First-principles data

According to r²SCAN, the C-S pair (interstitial C and S on Mo's site) in Mo in Im-3m (108-site supercell, 1.77 Å apart, sharing no host neighbours, C beside 5 Mo) has a displacement of S off the lattice site of 0.60 Å.